Calculations on TlScSe$_{2}$ [R-3m] with HSE06 yield a calculated E$_{g}$ (direct) of 1.94 eV and a calculated SOC-corrected band gap of 0.88 eV. With HSE06, we obtain for ordered Hg$_{0.5}$Zn$_{0.5}$Te [P-4m2] a calculated E$_{g}$ (direct) of 0.90 eV. With r²SCANh, we obtain for In$_{4}$GeS$_{4}$ [Pa-3] a calculated E$_{g}$ (direct) of 2.16 eV, a calculated SOC-corrected band gap of 2.12 eV, a density ρ of 4.74 g cm⁻³ and an energy above the lowest-energy combination of other phases of -17 meV atom⁻¹. Calculations on ScSnSbO$_{6}$ [Cmmm] with HSE06 yield a calculated E$_{g}$ (direct) of 3.15 eV.